Simulation summary

Crystal	System	Theory	Remark	Result
a-HfO$_{2}$ with an OH site density of 6.7 sites/nm²	reaction O-H* + Ru(EtCp)2 → O-Ru(EtCp)* + EtCpH (Ru(EtCp)2 = bis(ethylcyclopentadienyl)ruthenium) at a full inhibitor layer of butanethiol (bound by BuSH + OH* → C4H9S* + H2O; 3.3 per nm²), surface cell area 1.19 nm²	HSE06-D3(BJ)//r2SCAN+rVV10	not checked against measurements; from a constrained structure, not a true saddle; one patch of a glass that a learned potential made	transition-state energy relative to the separated reactants 1.07 eV; activation energy E$_{a}$ referenced to the adsorbed state 1.90 eV; E$_{TS}$(inhibited) − E$_{TS}$(uninhibited), each at its best site 0.35 eV
Si$_{27}$C$_{18}$O$_{45}$H$_{54}$ model of porous organosilicate glass (SiCOH) with two methyls for every three silicon atoms	reaction Si-O + HCl → Si-Cl + H-O of one molecule with one Si-O bond, one bond chosen for a low TS, 1.63 Å long, coordination 3 O + 1 C at the attacked Si and 2 Si at the leaving O, angle at that O 144°	r2SCAN on r2SCAN+rVV10 geometries	barely checked against measurements; the glass is a bond-switching model; probably about 0.2 eV too low, to judge by coupled cluster on molecules	ΔE‡ (relative to the separated gas molecule and glass) 1.05 eV; E$_{a}$ (from the molecule's lowest state next to the bond) 1.19 eV
bare W(110)	reaction [C5H14NSi]* + Hf(NEtMe)4 → NEtMe* + [C5H14NSi]Hf(NEtMe)3* (Hf(NEtMe)4 = tetrakis(ethylmethylamido)hafnium) at a full inhibitor layer of (dimethylamino)trimethylsilane (bound by SiMe3(NMe2) → SiC5H14N* + ½ H2; 2.0 per nm²), 1.48 nm² cell	r2SCAN+rVV10	not checked against measurements; from a constrained structure, not a true saddle	transition-state energy relative to the separated reactants 1.71 eV; activation energy E$_{a}$ referenced to the adsorbed state 2.49 eV
Cl-covered Ge(111)	reaction SiH2(g) + Cl* → SiH2Cl* (insertion in a surface bond) at a surface Ge atom, 1.25 nm² cell	rev-vdW-DF2//r2SCAN+rVV10	not checked against measurements; a barrierless path may exist; a structure isn't fully relaxed; other bonds change too; the products lie above the transition state; the saddle covers only part of the step	transition-state energy relative to the separated reactants -2.04 eV
SiO$_{2}$ (amorphous, densified)	reaction Si-O + HF → Si-F + H-O of one molecule with one Si-O bond, one representative site, d(Si–O) = 1.63 Å, ∠Si–O–Si = 131°, attacked Si bound to 4 O, leaving O to 2 Si	rev-vdW-DF2 on r2SCAN+rVV10 geometries	barely checked against measurements; the glass is a bond-switching model; probably about 0.2 eV too low, to judge by coupled cluster on molecules; the highest of 2 saddles	ΔE‡ (relative to the separated gas molecule and glass) 1.13 eV; E$_{a}$ (from the molecule's lowest state next to the bond) 1.38 eV
amorphous Al2O3 with 7.2 OH per nm²	reaction Hf(MeCp)2Me(OMe) → Hf(MeCp)2(OMe)* + Me* (Hf(MeCp)2Me(OMe) = methoxo(methyl)bis(methylcyclopentadienyl)hafnium), 2.22 nm² cell	optB88-vdW//r2SCAN+rVV10	r2SCAN+rVV10 missed its lab check on barriers; one patch of a glass that a learned potential made; the slab has a lower form	transition-state energy relative to the separated reactants -0.34 eV
hydroxylated monoclinic ZrO2(-111), with 4.5 bridging OH per nm²	reaction O-H* + MoO2Br2 → O-MoO2Br* + HBr, 1.33 nm² cell	HSE06-D3(BJ)//r2SCAN+rVV10	r2SCAN+rVV10 missed its lab check on barriers	transition-state energy relative to the separated reactants -2.29 eV
NH$_{2}$/NH-terminated amorphous Si$_{3}$N$_{4}$ (4.3 NH$_{2}$/nm², 4.3 NH/nm²)	reaction N-H* + Ru(EtCp)2 → N-Ru(EtCp)* + EtCpH (Ru(EtCp)2 = bis(ethylcyclopentadienyl)ruthenium) at a full inhibitor layer of CF3COOH (bound by CF3COOH + NH2* → C2O2F3* + NH3; 3.4 per nm²), surface cell area 1.16 nm²	HSE06-D3(BJ)//r2SCAN+rVV10	not checked against measurements; its edge-sharing tetrahedra may be unusually reactive; one patch of a glass that a learned potential made; the slab has a lower form	transition-state energy relative to the separated reactants 3.86 eV; activation energy E$_{a}$ referenced to the adsorbed state 4.44 eV; E$_{TS}$(inhibited) − E$_{TS}$(uninhibited), each at its best site 2.18 eV; reaction energy with the products still adsorbed, referenced to the separated reactants 2.64 eV; energy of the separated products relative to the separated reactants 2.98 eV
clean ruthenium (0001) surface	reaction [C5H7O2]* + Ru(dmbd)(CO)3 → [C5H7O2]Ru(dmbd)(CO)2* + CO (Ru(dmbd)(CO)3 = tricarbonyl(2,3-dimethylbutadiene)ruthenium) at a full inhibitor layer of acetylacetone (enol) (bound by Hacac → C5H7O2* + ½ H2; 2.5 per nm²), less one molecule per cell,, surface cell area 1.57 nm²	r2SCAN+rVV10	not checked against measurements; from a constrained structure, not a true saddle; the products lie above the transition state; the top may be a constrained point on the way into the layer	transition-state energy relative to the separated reactants -0.46 eV
amorphous TiSi2O6	reaction Ti-O + H2O → Ti-OH + H-O of one molecule with one Ti-O bond, at one 1.75 Å bond picked for a low transition state, with the attacked Ti bonded to 4 O, and the leaving O to 2 Ti at an angle of 99° to the bond	r2SCAN+rVV10	barely checked against measurements; a learned potential made the glass; other bonds change too; probably about 0.2 eV too low, to judge by coupled cluster on molecules; the search is unsure in glasses with a metal; the attacked bond doesn't fully break; counted from a lower form of the glass	ΔE‡ (relative to the separated gas molecule and glass) -0.40 eV
bare Cu(111)	reaction [C2H3O2]* + Ta(NMe2)5 → NMe2* + [C2H3O2]Ta(NMe2)4* (Ta(NMe2)5 = pentakis(dimethylamido)tantalum) at a full inhibitor layer of acetic acid (bound by AcOH → C2H3O2* + ½ H2; 6.7 per nm²), less one molecule per cell,, 1.48 nm² cell	r2SCAN+rVV10	not checked against measurements; a surface atom is drawn up, over an unknown barrier; from a constrained structure, not a true saddle; the constraint may raise the top	transition-state energy relative to the separated reactants 1.00 eV; activation energy E$_{a}$ referenced to the adsorbed state 1.86 eV
a-TiO$_{2}$ with an OH site density of 4.1 sites/nm²	reaction O-H* + Ru(EtCp)2 → O-Ru(EtCp)* + EtCpH (Ru(EtCp)2 = bis(ethylcyclopentadienyl)ruthenium) at a full inhibitor layer of aniline (bound by aniline + OH* → C6H6N* + H2O; 2.7 per nm²), surface cell area 1.46 nm²	rev-vdW-DF2//r2SCAN+rVV10	not checked against measurements; one patch of a glass that a learned potential made	transition-state energy relative to the separated reactants 1.56 eV; activation energy E$_{a}$ referenced to the adsorbed state 2.58 eV; E$_{TS}$(inhibited) − E$_{TS}$(uninhibited), each at its best site 1.11 eV; reaction energy with the products still adsorbed, referenced to the separated reactants 0.59 eV; energy of the separated products relative to the separated reactants 1.78 eV
bare TiSi$_{2}$ (C54) (001)	reaction Hf(OiPr)4 → Hf(OiPr)3* + OiPr* (with further changes of bonds; Hf(OiPr)4 = tetraisopropoxohafnium), surface cell area 1.57 nm²	r2SCAN+rVV10	this method missed its lab check on barriers; a higher saddle may lie on the way; a lower path may exist; other bonds change too; the slab has a lower form	transition-state energy relative to the separated reactants -3.35 eV
TiN(111) ending in a complete oxygen layer at the would-be nitrogen sites, with every third O atom bonded to H	reaction O-H* + HfCl4 → O-HfCl3* + HCl at a full inhibitor layer of trimethoxy(propyl)silane (bound by Si(nPr)(OMe)3 + H* → SiC5H13O2* + CH4O; 1.8 per nm²), less one molecule per cell,, surface cell area 1.62 nm²	r2SCAN+rVV10	not checked against measurements	transition-state energy relative to the separated reactants -0.93 eV; activation energy E$_{a}$ referenced to the adsorbed state 0.64 eV; E$_{TS}$(inhibited) − E$_{TS}$(uninhibited), each at its best site 0.16 eV; reaction energy with the products still adsorbed, referenced to the separated reactants -1.76 eV; energy of the separated products relative to the separated reactants -1.37 eV
clean molybdenum (110) surface	reaction MoO2(acac)2 → C10H13MoO6* + H* (by C-H scission; MoO2(acac)2 = bis(acetylacetonato)dioxomolybdenum) at a full inhibitor layer of butanethiol (bound by BuSH → C4H9S* + ½ H2; 5.9 per nm²), less one molecule per cell,, surface cell area 1.54 nm²	rev-vdW-DF2//r2SCAN+rVV10	not checked against measurements; an unconfirmed saddle	transition-state energy relative to the separated reactants 0.99 eV; activation energy E$_{a}$ referenced to the adsorbed state 1.66 eV; E$_{TS}$(inhibited) − E$_{TS}$(uninhibited), each at its best site 6.82 eV
hydrogenated amorphous carbon (a-C:H) with 36% H (modelled as C96H54)	reaction C=C + HF → C(F)-CH of one molecule with one C=C bond, mean over 3 typical bonds	rev-vdW-DF2 on r2SCAN+rVV10 geometries	barely checked against measurements; the glass is a bond-switching model; probably about 0.2 eV too low, to judge by coupled cluster on molecules	ΔE‡ (relative to the separated gas molecule and glass) 1.77 eV; E$_{a}$ (from the molecule's lowest state next to the bond) 1.67 eV